{"formula": "isolated slab with 6 metal-atom layers built from bulk P42/nmc HfO₂ in the (101) orientation", "case": "indexed on a 3.6 × 3.6 × 5.2 Å cell, with 2 H2O taken up on each face, doped with 1 Al for Hf and 1 interstitial H per 45 Å² cell, dopants in the middle layers", "xc": "one-shot HSE06 on r2SCAN+rVV10 orbitals and geometries", "remark": "not checked against measurements; the doped film is only metastable", "reaction energy for Al doping that consumes corundum and H₂O and yields monoclinic HfO₂ [eV per Al]": 0.856}